First-principles data

[PBE] In(101) [#139], 13.5 Å thick (remark: doubtful): electronic density of states near the Fermi level (within about 0.2 eV) = 0.459 states/eV per atom
[r2SCAN+rVV10] LaYAl2O6 [R32], Si substituting for Al, 1 in 8 (remark: doubtful): total spin magnetic moment of the cell = 0.000 μB, maximum local spin moment = 0.000 μB